Computed values

- isolated neutral He–Li diatomic system, lowest electronic state located, positive if the negative end points away from Li: scalar-relativistic r2SCAN dipole moment (0.6 Å apart) -1.71 D, dipole moment (0.7 Å apart) -2.13 D, dipole moment (0.8 Å apart) -2.48 D, dipole moment (0.9 Å apart) -2.77 D, dipole moment (1 Å apart) -3.00 D, dipole moment (1.1 Å apart) -3.17 D
- an isolated pair of neutral As and I atoms, lowest electronic state found, positive if the I end is positive: scalar-relativistic r2SCAN dipole moment (1.3 Å apart) 1.45 D, dipole moment (1.4 Å apart) 1.56 D, dipole moment (1.5 Å apart) 1.64 D, dipole moment (1.6 Å apart) 1.68 D, dipole moment (1.8 Å apart) 1.55 D, dipole moment (2 Å apart) 1.15 D